Computed values

Compound; Space group; Method; Bulk elastic modulus [GPa]
LiAlGe₂Si₅As₂; P3m1, #156; DFT-r2SCAN; 62